| Formula | Space group | System | measured | Functional | Remark | WF [eV] |
|---|---|---|---|---|---|---|
| HfZrN2 | R-3m | (10-10) surface, 3.7 Å film | - | r²SCAN | - | 3.58 |
| ruthenium tungsten oxide RuWO5 | Amm2, No. 38 | (010) slab, 9.8 Å thick film | - | DFT-LDA | - | 5.50 |
| WAl4 intermetallic | I4/m, No. 87 | (110) slab, 13.9 Å thick film | - | BLYP | - | 3.41 |
| hcp Li | P63/mmc | (0001) surface, 15.0 Å film | Li (bcc, Im-3m): work function 2.93 eV (298 K) | revPBE | - | 3.35 |
| yttrium aluminum silicide YAlSi | Cmcm, No. 63 | (100) slab, 4.0 Å thick film | - | GGA-PBE | - | 3.52 |
| hafnium nitride HfN | P6_3/mmc, No. 194 | (10-10) slab, 10.8 Å thick film | HfN (Fm-3m): work function 3.7 eV | RPBE | - | 3.61 |
| titanium tin sulfide Ti3SnS8 | - | substitutional niobium impurity at the titanium site (Nb_Ti) in a sheet, 1 out of 9 | - | r²SCAN+rVV10 | - | 5.84 |
| rock salt HfC(001) surface | - | 7.0 Å thick film | HfC (Fm-3m): work function 3.4 eV | WC | - | 4.00 |
| ordered Ta2Se0.5S0.5 | P4mm, No. 99 | nanosheet, thickness 1 layer | - | GGA-PBEsol | doubtful | 3.71 |
| hcp Rh(0001) surface | P6_3/mmc, No. 194 | 4.4 Å thick film | Rh (phase not stated): work function 4.8 eV (value at 0 K, vacuum thermionic emission) | DFT-LDA | - | 5.56 |
| ordered PtS0.5Se1.5 | P2/m, No. 10 | nanosheet, 2-layer slab | - | optB88-vdW | - | 4.84 |
| B20 NiSi(001) surface | P2_13, No. 198 | 8.9 Å thick film | NiSi (Pnma): work function 4.84 eV (approximate value) | r²SCAN | - | 4.80 |
| tantalum molybdenum nitride Ta3Mo3N4 | P4mm, No. 99 | (110) slab, 4.3 Å thick film | - | r²SCAN+rVV10 | - | 3.55 |
| TlPb intermetallic | - | (11-20) thin film, roughly 10 Å in thickness, a {110} face of the cubic parent, outermost lead substituted with tin | - | DFT-LDA | - | 4.16 |
| hcp Pt | P63/mmc | (10-10) surface, 7.2 Å film | Pt (Fm-3m): work function 5.4 eV | GGA-PBE | - | 5.69 |
| MnFe intermetallic | P4/mmm, No. 123 | (101) slab, 9.9 Å thick film | - | GGA-PBEsol | doubtful | 5.23 |
| Ni | - | (11-20) thin film, around 8 Å in thickness | - | GGA-PBE | - | 4.43 |
| molybdenum cobalt silicide MoCoSi | F-43m, No. 216 | (110) slab, 5.9 Å thick film | - | GGA-PBE | - | 4.72 |
| orthorhombic TiNiSi(001) surface | Pnma, No. 62 | 10.5 Å thick film | - | GGA-PBE | - | 3.90 |
| ordered Ta0.5Nb0.5As0.5P0.5(010) surface | Imm2, No. 44 | 5.1 Å thick film | - | r²SCAN | - | 4.52 |
| hcp Ru | P63/mmc | (0001) surface, 10.6 Å film | work function 5.52 eV (single crystal, (0001) face, photoemission) | r²SCAN | - | 4.96 |
| ε-Ti2N(100) surface | - | 9.9 Å thick film | - | r²SCAN | - | 3.44 |
| ordered W0.5Mo0.5(010) surface | Cmmm, No. 65 | 6.7 Å thick film | - | GGA-PBEsol | - | 4.83 |
| BaSrGa3Al | P3m1 | (11-20) surface, 8.8 Å film | - | GGA-PBEsol | - | 3.27 |